Calculated properties

HSE06 band edges on the r2SCAN+rVV10 line-up predicts that a shorted capacitor of wurtzite Al0.67Sc0.33N (0001) between Ta(111) electrodes (8 cation planes thick, ordered alloy with zigzag chains of the rarer cation, bcc Ta strained to fit the film, single domain) (remark: this method missed its lab check; the electrode is strained by up to 5.3%; an electrode reconstructed; an interface reacted) has an electron barrier (interface that the polarization points away from) of 1.40 eV, an electron barrier (interface that the polarization points toward) of 0.94 eV, a hole barrier (interface that the polarization points away from) of 2.64 eV and a hole barrier (interface that the polarization points toward) of 3.11 eV. r2SCAN+rVV10 predicts that the reaction O-H* + Ru(EtCp)(NC4H4) → O-Ru(EtCp)* + pyrrole (Ru(EtCp)(NC4H4) = (ethylcyclopentadienyl)(pyrrolyl)ruthenium) on methylated a-SiO₂ slab modeling SiOCH, bearing 2.8 Si-CH₃ groups and 1.4 OH groups per nm² (simulation cell cross-section 1.45 nm²) (remark: one patch of a glass that a learned potential made; the slab may have a lower form) has a lower bound on the transition state's imaginary frequency of 122 cm-1 and a zero-point correction to the transition-state energy (relative to the separated reactants) of 0.03 eV. PBEsol (partly with r2SCAN force constants) + T-matrix and Boltzmann transport gives Pd on C's site in C in Fd-3m (charge +2, no free-carrier scattering, 1e20 defects/cm³) (remark: the same calculation in r2SCAN missed its lab check on dopants that give free carriers; from a small supercell, whose images affect the defect strongly) a lattice thermal conductivity at 300 K (with only the defect's mass change) of 542 W/(m K) and a lattice thermal conductivity at 300 K (with only the defect's force-constant change) of 873 W/(m K). DFT (LDA) predicts that wz-AlN with La on 8.33% of all cation sites, ordered into alternate cation layers along c (fully relaxed Al₄₄La₄N₄₈ supercell) (remark: the same calculation in r2SCAN+rVV10 missed its lab check) has an electromechanical coupling kt² of 5.6 %. PBE0-D3(BJ)/SMD//B3LYP-D4 predicts that H₂SO₄ attack on a Si(OH)₃-OSiH₃ cluster representing SiO₂ with Si–O bond rupture in aqueous medium (3 extra explicit H2O, [preassociated etchant] = 1 M, associative mechanism) (remark: this method missed its lab check) has a Gibbs energy barrier at 25 °C (largest rise from the reactants or any minimum reached first) of 69.2 kJ/mol and a log10 of the Eyring rate per bond in s⁻¹ (25 °C, 1 mol/L of preassociated etchant) of 0.7. HSE06 on r2SCAN geometries gives an In atom (bonded to 6 O at 2.08 to 2.30 Å) in amorphous mixed oxide of indium, gallium and zinc in the atomic proportions 10:1:1 (quenched sample no. 2, free of defects) (remark: such values missed their lab check, which had only other elements; a learned potential made the glass) a quadrupole coupling C_Q of ¹¹⁵In of -232 MHz. r2SCAN+rVV10 gives H2 adsorbed on amorphous Ta2O5 with 4.7 OH per nm², carrying the product of O-H* + Ru(dmbd)(CO)3 → O-Ru(CO)3(dmbd·H)* (simulation cell cross-section 1.27 nm²) (remark: one patch of a glass that a learned potential made; the precursor's own reaction is doubtful; the slab has a lower form) a shortest distance from the molecule's H to the surface's O of 2.56 Å and a net Bader charge of the adsorbed molecule of 0.00 e. ωB97M-V/SMD//B3LYP-D4 gives aqueous-phase rupture of the Si–O linkage by H2O, facilitated by H₃PO₄, in tin silicate modeled as the cluster Si(OH)₃-OSn(OH)₃ (associative attack at 1 molar etchant, with 3 more water molecules included explicitly) (remark: this method missed its lab check; the change with temperature is unreliable; the metal has fewer neighbors than in many solids, so may react far more easily than its film; the metal may hold too few waters; forms with a further bridge, which can be much lower, were left out) a Gibbs energy barrier at 80 °C (largest rise from the reactants or any minimum reached first) of 60.4 kJ/mol, a log10 of the Eyring rate per bond in s⁻¹ (80 °C, 1 mol/L of etchant) of 3.9, a Gibbs energy barrier at 160 °C (largest rise from the reactants or any minimum reached first) of 62.8 kJ/mol and a log10 of the Eyring rate per bond in s⁻¹ (160 °C, 1 mol/L of etchant) of 5.4. PBEsol ΔSCF on r2SCAN+rVV10 geometries predicts that a C atom (bonded to 3 H and N; one of 8 alike) of intact adsorbed Ta(NMe2)5 on pristine ruthenium (0001) substrate (at a coverage of 0.99/nm²) (remark: its lab check passed, but had no case like this; at best metastable, as a reacted form is lower) has a core-level C 1s binding energy (from the Fermi level, calibrated to one measured line) of 285.38 eV. LAK on r2SCAN geometries gives an O atom (bonded to 3 In and 1 Ga; 3.35 Å from the defect) at an O vacancy holding one H (charge +1; as H on metal; the missing O was bonded to 3 In and 1 Zn; nearest metals Zn at 1.8 Å, In at 2.1 Å, In at 2.4 Å, In at 2.5 Å and Ga at 3.6 Å) in amorphous InGaZnO4 (remark: such values missed their lab check; a learned potential made the glass) a quadrupole coupling C_Q of ¹⁷O of 1.80 MHz. r2SCAN+rVV10 gives lone Hf atom on a free-standing 1H-MoS₂ sheet, one layer thick, with Nb substituting for one Mo (remark: this method missed its lab check) an energy relative to the free atom (at the transition state for passing through) of -1.68 eV, an energy relative to bulk Hf (at the transition state for passing through) of 5.01 eV and an energy relative to an adatom on the pristine sheet (at the transition state for passing through) of 1.12 eV. optB88-vdW//r2SCAN+rVV10 gives the reaction MoOF3* + H2 → MoHOF2* + HF on amorphous Si₃N₄ slab with NH₂ and NH densities of 4.3 and 4.3 nm⁻² bearing the N-MoOF₃* species left when MoOF₄ reacts with N-H* and gives off HF (simulation cell cross-section 1.16 nm²) (remark: not checked against measurements; an unconfirmed saddle; its edge-sharing tetrahedra may be unusually reactive; one patch of a glass that a learned potential made; the slab has a lower form) an activation barrier (from the adsorbed state) of 1.53 eV and a transition-state energy (relative to the separated reactants) of 1.42 eV. DFT (r2SCAN) predicts that interstitial O in amorphous In-Ga oxide (In:Ga = 3:1) (charge 0, as a peroxide ion, with O bonded to In at 2.09 Å, In at 2.23 Å, and O bonded to In at 2.20 Å, In at 2.22 Å) (remark: a learned potential made the glass) has a O-O bond length of 1.460 Å, a highest harmonic wavenumber of the defect's atoms, with the host held of 929 cm-1 and a mean Bader charge of that O of -0.70 e. DD-PBE0 gives H_i defect in amorphous In-Ga-Zn oxide, cation ratio In:Ga:Zn = 1:4:1 (structure 3, 174 atoms per cell, EF = EC, μ = ½E(H₂)) (remark: a learned potential made the glass; not checked against measurements; includes a lasting rearrangement of the glass) a formation energy at the most stable site (charge -1, as a hydroxyl beside two trapped electrons) of -0.49 eV. r2SCAN with semicore states predicts that a Zn atom (bonded to 4 O at 1.93 to 2.11 Å) in amorphous mixed oxide of indium, gallium and zinc in the atomic proportions 4:1:1 (quenched sample no. 4, free of defects) (remark: such values missed their lab check; a learned potential made the glass) has a quadrupole coupling C_Q of ⁶⁷Zn of -21.0 MHz. ωB97M-V/SMD//B3LYP-D4 gives the oxidation of the Si–Sn bond in the SiGeSn cluster model Si(OH)₃-SnH₃ by HO₂⁻ in water (3 extra explicit H2O, [etchant] = 1 M, multistep oxidation pathway) (remark: this method missed its lab check) a Gibbs energy barrier at 25 °C (largest rise from the reactants or any minimum reached first) of 36.9 kJ/mol, a log10 of the Eyring rate per bond in s⁻¹ (25 °C, 1 mol/L of etchant) of 6.3 and a log10 of the second-order Eyring rate constant per bond in L mol⁻¹ s⁻¹ (25 °C, dilute limit) of 10.0. DFT-PBEsol predicts that the polar Pca2₁ phase of ZrO₂ with 3.12 cat.% Ba and compensating vacancies on 1.56% of O sites (ε = -1% (biaxial), (111) film, Zr₃₁BaO₆₃ SQS supercell, uniform P reversal, spacer and polar layers trading places) (remark: not checked against measurements) has a switching barrier of 49.2 meV per formula unit, an energy of the reversed state relative to the start, with the dopants left in place of 33.4 meV per formula unit and a spontaneous polarization (half the charge switched along c) of 50.6 μC/cm². DD-PBE0 on HSE06 geometries predicts that the v(Si)-P(Si) associate in zincblende Si₀.₅Ge₀.₅ (an ordered alloy, charge 0, spin 1/2, about C1 symmetry, nucleus: Si with 4 Ge at 2.40 to 2.41 Å, 2.4 Å from the atom with the most spin) (remark: the ground state is unsure) has a net spin on the atom (in its Voronoi cell) of 0.044 electrons. DD-RSH-CAM gives the point defect Ti(Mo) in 3R-molybdenum disulphide (remark: a further charge may be stable; this method missed its lab check) a highest stable charge of 0.00 e and a lowest stable charge of -2 e. r2SCAN+rVV10 gives O adsorbed on free-standing single-layer GaSe (remark: the same atoms are lower as another defect; not checked against measurements) a formation energy when neutral (from O2 gas) of -0.15 eV. PBE0-D3(BJ)//ωB97X-D3(BJ) gives the gas-phase dissociative ionization e⁻ + Ni(MeCp)(OH) → Ni(OH) + MeCp⁺ + 2 e⁻ (remark: not checked against measurements; a ground state's spin is unsure) a thermochemical threshold energy at 0 K of 11.32 eV. optB88-vdW//r2SCAN+rVV10 gives tetrakis(tert-butoxo)hafnium adsorbed on a full inhibitor layer of ethanol (bound by EtOH → C2H5O* + ½ H2; 4.7 per nm²) on bare Cu(111) (1.48 nm² cell) (remark: not checked against measurements; the inhibitors move aside, over an unknown barrier) a molecular adsorption energy (negative if bound) of -1.24 eV. LAK ΔSCF on r2SCAN geometries gives an O atom (neighbours Ga at 1.86 Å (which has 4 O), Zn at 2.07 Å (4 O), Zn at 2.09 Å (4 O), In at 2.19 Å (5 O); 2.15 Å from the defect) at an O vacancy (charge 0; the missing O was bonded to 1 In, 1 Ga and 1 Zn; nearest metals In at 1.9 Å, Zn at 2.0 Å, Ga at 2.0 Å, Zn at 3.2 Å and Zn at 3.3 Å) in amorphous mixed oxide of indium, gallium and zinc in the atomic proportions 1:1:4 (remark: not checked against measurements; a learned potential made the glass; it may ionize in a larger cell) a core-level O 1s binding-energy shift (relative to its element's mean in the defect-free film) of 0.38 eV. PBE0-D3(BJ)//ωB97X-D3(BJ) gives dissociative electron capture by gaseous BFBr₂ to give BFBr + Br⁻ (remark: not checked against measurements) a thermochemical threshold energy at 0 K of 1.00 eV.